First-principles data

According to PBEsol, Y2LuScO6 [R3] (remark: doubtful) has an electron effective mass of 0.53 m_e. At the PBEsol level, the Pb_Mo defect in W7Mo [Pm-3, No. 200] (25% Pb substitution) shows a density of states within about 0.4 eV of the Fermi level of 0.563 states/eV per atom. At the PBE level, wurtzite SiGe shows a lattice constant a of 3.941 Å, a lattice constant c of 6.508 Å, a density of 3.820 g/cm³, a mean distance to the nearest neighbour of 2.418 Å and a shortest distance between two atoms other than H of 2.418 Å. At the PBE level, the La_Ba defect (site 2 of 2) in Ba3P4 [Cc, No. 9] (sublattice concentration 1/12) shows a calculated widest gap near the Fermi level of 0.429 eV and a calculated gap between filled and empty levels of 0.000 eV. According to PET-MAD-S 1.6+D3(BJ) (machine-learned potential), AsP [P21] (remark: doubtful: it relaxed to a cell whose proportions differ from the given one's by over 8%) has a volume of 21.6 Å³/atom. According to PBEsol, the (001) pyrite-type palladium diarsenide surface (9.0 Å thick) has a surface energy of 0.95 J/m2. At the r2SCANh level, Na4ClF3 [Pm-3m, No. 221] shows a calculated band gap of 7.19 eV. According to r2SCAN+rVV10, a neutral N interstitial in MnS [I-4m2] (32-atom cell, Mn-rich) (remark: doubtful: it includes the strain energy of another functional's geometry) has a formation energy of 1.78 eV. According to PBEsol, the (100) Cd2SSe surface [Pmn2_1, No. 31] (6.3 Å thick) has an electron affinity of 4.14 eV. At the PET-OMAD-S+D3(BJ) (machine-learned potential) level, a neutral S-on-W antisite (site 2 of 4) in W4SSe7 [P3m1] (36-atom cell, from the pure elements) shows a formation energy of 4.33 eV. According to PET-OMat-S (machine-learned potential), Ge2SeS3 [C2, No. 5] has a volume of 26.7 Å³/atom. At the r2SCAN level, Hf8N5 [P-4m2, No. 115] shows a lattice constant a of 4.489 Å and a lattice constant c of 9.124 Å.